Computed values

Q: What does r2SCAN give for B6 Nb1 Ti1 V1 (space group P-6m2, no. 187)?
A: The ρ_calc is 5.54 g/cm³, the E_hull (compound itself excluded from the hull) is 21 meV atom⁻¹, the cohesion energy is 6.73 eV atom⁻¹ and the density of states at the Fermi level is 0.30 per eV per atom.

Task: estimate the r²SCAN+rVV10 result for Sb1 Sc1 Te3 (space group C2/c, no. 15).
Answer: G 18 GPa and Young modulus 43 GPa

Task: estimate the r²SCAN+rVV10 result for In5 P6 Tl1 (space group P31m, no. 157).
Answer: incompressibility 68 GPa

Task: estimate the r2SCAN result for In2 Mg1 P4 Si1 (space group I-42m, no. 121).
Answer: net magnetic moment μ 0.00 Bohr magnetons per atom

Q: What does r2SCAN give for the (0001) surface of Na4LiAgAl2F12 (space group R3) (remark: perhaps lowered by a distortion)?
A: The specific surface energy is 0.53 J/m2.

Task: estimate the r²SCAN+rVV10 result for Cs2SrCdBiAs (space group Pmc21).
Answer: ΔE_f -0.72 eV atom⁻¹

Task: estimate the r2SCAN result for SrCuO3 (space group Pm-3m) (remark: the magnetic order is undecided).
Answer: highest magnetic moment on any atom 0.12 μ_B, magnetic polarization J 0.07 T, abs(P(E_F)) 48 % and E(lowest non-FM order) − E(FM) 2 meV per magnetic atom

Q: What does HSE06 give for Li3 Lu4 Na3 O9 (space group Cm, no. 8)?
A: The computed minimum direct energy gap is 4.71 eV, the ρ_calc is 6.32 g/cm³ and the E_hull (compound itself excluded from the hull) is 49 meV atom⁻¹.

Q: What does Boltzmann equation in the hybrid HSE06 give for O4 Pa1 Y1 (space group P4/mmm, no. 123) (temperature: 300)?
A: The average κ_L at room temperature (HSE06, BTE) is 10.93 W/m-K, the HSE06 Boltzmann-transport lattice thermal conductivity κ_l along the poorest-conducting direction at room temperature is 9.31 W/m-K, the highest-to-lowest directional ratio of lattice thermal conductivity κ_l at room temperature obtained by solving the BTE with HSE06 is 1.26, the phonon ⟨Γ/ω⟩ at room temperature (HSE06, BTE) is 2.74 % and the HSE06 BTE fraction of phonon thermal conductivity arising from intermode tunneling at room temperature is 5.10 %.

Q: What does r²SCAN+rVV10 give for Bi1 In1 Pb3 (space group Cm, no. 8)?
A: The net magnetic moment μ is 0.00 Bohr magnetons per atom.

Task: estimate the HSE06 result for ScAl3N4 (space group P3m1) (temperature: 300, grain: 20).
Answer: lattice thermal conductivity along the c axis at room temperature (BTE, HSE06) 45.74 W/m-K

Q: What does r2SCAN give for Ni2Be3Si (space group R3m)?
A: The r2SCAN plasma frequency is 3.51 eV, the electrical resistivity of a square nanowire 8 nm wide at room temperature (r2SCAN) is 43.8 micro-ohm cm, the phonon-limited resistivity at 77 K from the Ziman formula (r2SCAN) is 2.92 micro-ohm cm, the Drude relaxation time at room temperature (r2SCAN) is 15.8 fs, the phonon-limited (1/ρ)(dρ/dT) at room temperature is 0.407 % per K and the maximum-to-minimum directional resistivity ratio from the r²SCAN functional is 1.03.